Calculated properties

With r2SCAN+rVV10 with HSE06 band edges, we obtain for Fddd RuAl2(101) on Pnnm CaBr2(100) a valence band step from CaBr2 to RuAl2 of 3.28 eV and a conduction band step from CaBr2 to RuAl2 of -2.01 eV.

Calculations on P63/m Ti3Se4(10-10) on R-3c GaF3(10-14) with r2SCAN+rVV10 yield a shortest distance across the interface of 2.04 angstrom and a dipole potential step across the interface of -2.40 eV.

With r²SCAN, we obtain for a film of Os on amorphous HfSiO4 (remark: a learned potential made the glass; this method failed a lab check: effective work function on HfO₂) a gate electrode EWF of 4.657 eV.

Calculations on rhombohedral AlF3(01-12)/tetragonal MgF2(100) with r2SCAN+rVV10 yield a work of separation (WoS) of 1.26 J/m², a shortest distance across the interface of 1.78 angstrom and a dipole potential step across the interface of 1.96 eV.